Computed values

surface reaction acac* → CH3CCHC(CH3)O* + O* on Ni2Al3(10-11), Al termination, acac: acetylacetonate by RPBE//rev-vdW-DF2 -> transition-state energy relative to the adsorbed reactant 0.35 eV
the reaction H2O* → OH* + H* on Rh(111) precovered with 1.3 hfac per nm², 1.57 nm² cell, hfac: hexafluoroacetylacetonate by optB88-vdW//rev-vdW-DF2 (remark: the same calculation in rev-vdW-DF2 missed its lab check on clean surfaces' barriers) -> transition-state energy relative to the adsorbed reactant 1.33 eV, activation barrier for the back reaction starting from separately adsorbed products 0.91 eV
reaction Ru(hfac)2(CO)2* → Ru(hfac)(CO)2* + hfac* on Ru(0001) precovered with 15.7 Zn per nm², 1.59 nm² cell, hfac: hexafluoroacetylacetonate by r2SCAN+rVV10//rev-vdW-DF2 (remark: the same calculation in rev-vdW-DF2 missed its lab check on clean surfaces' barriers; DFT didn't follow the whole path) -> transition-state energy relative to the adsorbed reactant 1.01 eV, energy of the activated complex relative to the reactant in the gas phase 0.37 eV
the reaction AlH3(N(CH3)3)* → AlH2(N(CH3)3)* + H* on Al-terminated RuAl(100) precovered with 3.1 (Cp) per nm², 1.61 nm² cell by optB88-vdW//rev-vdW-DF2 (remark: the same calculation in rev-vdW-DF2 missed its lab check on clean surfaces' barriers) -> transition-state energy relative to the adsorbed reactant 1.23 eV, energy of the activated complex relative to the reactant in the gas phase -0.06 eV
reaction Hf(NH2)CpCl* → Hf(NH2)(Cp)* + Cl* on Hf/N-terminated HfN(100) by r2SCAN+rVV10//rev-vdW-DF2 (remark: the same calculation in rev-vdW-DF2 missed its lab check) -> transition-state energy relative to the adsorbed reactant 0.42 eV
the reaction CH2CHC* → CHCHC* + H* on Pt(111) by optB88-vdW//rev-vdW-DF2 (remark: the same calculation in rev-vdW-DF2 missed its lab check) -> transition-state energy relative to the adsorbed reactant 1.19 eV
reaction Ni(iPr-amd)2* → Ni(iPr-amd)* + iPr-amd* on Al/Ni-terminated NiAl(110) precovered with 21.9 Ni per nm², 1.64 nm² cell, iPr-amd: N,N'-diisopropylacetamidinate by RPBE//rev-vdW-DF2 (remark: may include the slab's own magnetism; the barrier may be far too high, as the path may not begin at the reactant's lowest pose; the surface itself rearranges; the program warned about an electronic state) -> transition-state energy relative to the adsorbed reactant 0.45 eV
reaction CoCp(CO)2* → CoCp(CO)* + CO* on Si-terminated CoSi2(111) precovered with 6.1 Co per nm², 1.49 nm² cell by optB88-vdW//rev-vdW-DF2 (remark: the same calculation in rev-vdW-DF2 missed its lab check on clean surfaces' barriers; an adsorbed state may be short-lived; it may split as it lands) -> transition-state energy relative to the adsorbed reactant 0.17 eV
SiBrCl* → SiBr* + Cl* on the Si-terminated Mo5Si3(110) surface by r2SCAN+rVV10//rev-vdW-DF2 (remark: the same calculation in rev-vdW-DF2 missed its lab check) -> transition-state energy relative to the adsorbed reactant 0.86 eV
reaction acac* → CH3CCHC(CH3)O* + O* on Al/Cu-terminated θ-CuAl2(101), acac: acetylacetonate by rev-vdW-DF2 (remark: this method missed its lab check) -> transition-state energy relative to the adsorbed reactant 0.41 eV
the reaction AlH(N(CH3)2)* → Al(N(CH3)2)* + H* on Al-terminated D023-ZrAl3(110) by r2SCAN+rVV10//rev-vdW-DF2 (remark: the same calculation in rev-vdW-DF2 missed its lab check) -> transition-state energy relative to the adsorbed reactant 0.75 eV
formation of 2 O* from surface-bound O2 on the (111) facet of Ir with 1.9 Cp rings per nm² already adsorbed, 1.61 nm² cell by r2SCAN+rVV10//rev-vdW-DF2 (remark: the same calculation in rev-vdW-DF2 missed its lab check on clean surfaces' barriers; an adsorbed state may be short-lived; the layer has a lower arrangement that the search missed) -> transition-state energy relative to the adsorbed reactant 0.15 eV
SiH3Cl* → SiH2Cl* + H* step on Si-terminated NbSi2(10-12) at a CH3 precoverage of 7.8 nm⁻², 1.53 nm² cell by r2SCAN+rVV10//rev-vdW-DF2 (remark: the same calculation in rev-vdW-DF2 missed its lab check on clean surfaces' barriers; the surface itself rearranges; the layer rearranges into a higher form than its reference, and a lower one may exist; may include a further rebuilding of the surface) -> transition-state energy relative to the adsorbed reactant 0.07 eV, activation barrier for the back reaction starting from separately adsorbed products 0.52 eV, coverage-induced shift of the transition-state energy from its clean-surface value, both relative to the gas phase 0.63 eV
H loss from adsorbed Mo(NH3)I3 to give Mo(NH2)I3* and H* on β-Mo2N(001) with Mo/N termination by optB88-vdW//rev-vdW-DF2 (remark: the same calculation in rev-vdW-DF2 missed its lab check; close to its periodic image, so may depend on the cell's size; only an estimate, as no saddle converged) -> transition-state energy relative to the adsorbed reactant 0.69 eV
reaction RhCl(CO)2* → Rh(CO)2* + Cl* on Si-terminated MnP-type RhSi(011) (axes b < a < c) precovered with 7.6 Cl per nm², 1.58 nm² cell by rev-vdW-DF2 (remark: this method missed its lab check on clean surfaces' barriers; the layer rearranges into a higher form than its reference, and a lower one may exist; an adsorbed state may be short-lived) -> transition-state energy relative to the adsorbed reactant 0.12 eV
reaction MoCp2Cl2* → MoCp2Cl* + Cl* on Mo(110) precovered with 5.7 CH3 per nm², 1.75 nm² cell by optB88-vdW//rev-vdW-DF2 (remark: the same calculation in rev-vdW-DF2 missed its lab check on clean surfaces' barriers; an adsorbed state may be short-lived) -> transition-state energy relative to the adsorbed reactant 0.50 eV
adsorbed SiF2CH3 splitting into adsorbed CH3 and SiF2 on tetragonal MoSi2(110) with Mo/Si termination by optB88-vdW//rev-vdW-DF2 (remark: the same calculation in rev-vdW-DF2 missed its lab check) -> transition-state energy relative to the adsorbed reactant 0.99 eV
reaction MoO2* → MoO* + O* on Si-terminated Mo3Si(110) precovered with 11.8 O per nm², 1.35 nm² cell by optB88-vdW//rev-vdW-DF2 (remark: the same calculation in rev-vdW-DF2 missed its lab check on clean surfaces' barriers; the surface itself rearranges; the layer rearranges into a higher form than its reference, and a lower one may exist; the layer has a lower arrangement that the search missed) -> transition-state energy relative to the adsorbed reactant 1.32 eV
reaction Ni(CH2CHCH2)(Cp)* → Ni(CH2CHCH)(Cp)* + H* on Si-terminated NiSi2(111) precovered with 2.6 N(CH3)2 per nm², 1.15 nm² cell by rev-vdW-DF2 (remark: this method missed its lab check on clean surfaces' barriers) -> transition-state energy relative to the adsorbed reactant 1.40 eV, energy of the activated complex relative to the reactant in the gas phase 0.13 eV
reaction SiH3N(CH3)2* → N(CH3)2* + SiH3* on Si-terminated IrSi(011) (axes b < a < c) precovered with 7.6 Cl per nm², 1.57 nm² cell by r2SCAN+rVV10//rev-vdW-DF2 (remark: the same calculation in rev-vdW-DF2 missed its lab check on clean surfaces' barriers; it may split as it lands; the layer rearranges into a higher form than its reference, and a lower one may exist) -> transition-state energy relative to the adsorbed reactant 1.97 eV
surface reaction Al(CH3)I2* → Al(CH3)I* + I* over η2-CuAl(001) (Al/Cu termination, b < c < a setting) by RPBE//rev-vdW-DF2 (remark: the saddle has no imaginary mode on a rigid slab) -> transition-state energy relative to the adsorbed reactant 0.35 eV, energy of the activated complex relative to the reactant in the gas phase -0.94 eV
I loss from TaI2* to give TaI* and I* on the Al-terminated (110) facet of Al3Ta already carrying 9.3 C adatoms per nm², 1.4 nm² cell by rev-vdW-DF2 (remark: this method missed its lab check on clean surfaces' barriers; the surface itself rearranges; the layer rearranges into a lower form than its reference; a pose with a barely broken bond is lower; an adsorbed state may be short-lived; the layer has a lower arrangement that the search missed; counts from the reactant's rearranged layer; the top may be too high, as its layer is in a higher form than the reactant's; the search may have missed a lower arrangement of the layer; may include a further rebuilding of the surface) -> transition-state energy relative to the adsorbed reactant 0.62 eV
reaction Si2H6* → 2 SiH3* on Ni/Si-terminated NiSi(111) precovered with 1.9 dmap per nm², 1.54 nm² cell, dmap: 1-dimethylamino-2-propoxide by r2SCAN+rVV10//rev-vdW-DF2 (remark: the same calculation in rev-vdW-DF2 missed its lab check on clean surfaces' barriers; an adsorbed state may be short-lived; the layer has a lower arrangement that the search missed) -> transition-state energy relative to the adsorbed reactant 0.42 eV
reaction Ti(N(CH3)2)3Cp(NH)* → Ti(HN(CH3)2)(N(CH3)2)2CpN* on N/Ti-terminated TiN(100) by RPBE//rev-vdW-DF2 (remark: only an estimate, as no saddle converged; further bonds break past the saddle) -> transition-state energy relative to the adsorbed reactant 0.91 eV